{"compound": "the gas-phase dissociative electron attachment e⁻ + ReF5 → ReF4 + F⁻", "method": "ωB97M-V//ωB97X-D3(BJ)", "remark": "not checked against measurements", "thermodynamic energy threshold E_thr at 0 K [eV]": 0.71}
{"compound": "ionizing electron–TiF4(PH3) collision in the gas phase that yields the TiF4 cation, a neutral PH3 fragment and 2 free electrons", "method": "B2GP-PLYP-D3(BJ)//ωB97X-D3(BJ)", "remark": "not checked against measurements", "thermodynamic energy threshold E_thr at 0 K [eV]": 14.67}
{"compound": "gas-phase dissociative ionization e⁻ + Mo(CO)5(CNMe) → Mo(CO)4(CNMe) + CO⁺ + 2 e⁻", "system": "CNMe: methyl isocyanide", "method": "PBE0-D3(BJ)//ωB97X-D3(BJ)", "remark": "not checked against measurements", "thermodynamic energy threshold E_thr at 0 K [eV]": 15.72}
{"compound": "gas-phase dissociative ionization e⁻ + C3F8 → n-C3F7⁺ + F + 2 e⁻", "system": "parent molecule: octafluoropropane", "method": "r²SCAN-D4//ωB97X-D3(BJ)", "thermodynamic energy threshold E_thr at 0 K [eV]": 14.33}